At the r2SCAN level, cubic TiAl₃N₄ [P4̄3m, #215] shows an average volume per atom of 11.0 Å3/atom. According to SevenNet-0 (machine-learned potential), forsterite (Mg2SiO4) [Pnma] (-0.8% uniaxial strain along [100]) has an E(ε) − E(0) of 0.314 meV atom⁻¹ and a uniaxial stress (tension positive) of -1.179 GPa.